r2SCAN+rVV10 run on TiSi2(001) (Strukturbericht C54, clean surface), surface Ti atom (bonded to 8 Si, and to F of the adsorbate; 0.1 Å above the adsorbate-free surface's top heavy atom) beside reacted SiMe3F (split into C3H9Si (on Si and Ti) and F (on Ti)), coverage 0.64 per nm² (remark: the thin slab distorts; the surface is metastable, as it has a lower form; other products may be lower) finished: shortest bond length Ti-Si = 2.66 Å, longest bond length Ti-Si = 2.95 Å, bond length Ti-F (to the adsorbate) = 1.81 Å